Calculated properties

* wurtzite ZnO (space group P63mc), Ag on Zn's site next to N on O's site, charge -1, C3v symmetry: RPBE at r2SCAN's lattice mean distance from N to 3 Zn neighbours (for the defect's N) 1.910 Å
* zinc-blende ZnSe (space group F-43m, No. 216), V_Zn–N_Se center, -2 charge state, C_3v configuration: PBEsol at r2SCAN's lattice mean distance from N to 3 Zn neighbours (for the defect's N, 64-site cell, one k-point) 1.935 Å